ωB97M-V//ωB97X-D3(BJ) predicts that the gas-phase dissociation CuCp(C2Me2) → CuCp + MeC≡CMe (C2Me2: 2-butyne) (remark: not checked against measurements) has a D_0 of 1.57 eV.

r2SCAN+rVV10 on r2SCAN geometries gives cleavage along a (10-10) plane decorated with N interstitials in hexagonal AlN (P63mc) (structure: wurtzite, N sheet density: 1.62 nm⁻² (1 per 4 primitive 2D cells), cell charge: 0, atomic plane spacing at the cut: 1.79 Å, outermost atoms: Al and N on each face) (remark: not checked against measurements) a change in the work of rigid separation from the pure host value, per nitrogen atom of -0.03 eV, a critical stress σc for rigid cleavage, estimated at the r²SCAN peak-stress opening of 45.6 GPa and a relative change in cohesive strength vs. the pure crystal (estimated at the r2SCAN peak-stress separation) of 0.6 %.

PBE0-D3(BJ)//ωB97X-D3(BJ) predicts that the gas-phase dissociation ReO(NMe2) → ReO + NMe2 (remark: not checked against measurements; a ground state's spin is unsure; lacks the spin-orbit correction) has a D_0 of 3.95 eV.

transition-state theory on rev-vdW-DF2//r2SCAN+rVV10 predicts that the reaction Mo(cht)(CO)3 → Mo(cht)(CO)2* + CO (Mo(cht)(CO)3 = tricarbonyl(cycloheptatriene)molybdenum) on amorphous Al2O3 surface with an OH density of 7.2 nm⁻² (surface cell area 1.11 nm², p = 10 Pa) (remark: this method missed its lab check on sticking probabilities; one patch of a glass that a learned potential made; the slab has a lower form) has an Arrhenius parameter Ea for the rate constant from the adsorbed state at 250 °C of 1.40 eV, a log10 of the rate constant from the adsorbed state in s⁻¹ at 250 °C of -0.7, a log10 of the back-reaction rate constant in s⁻¹ at 250 °C of 6.8 and a log10 of the probability of reaction per gas-surface collision at 250 °C of -11.2.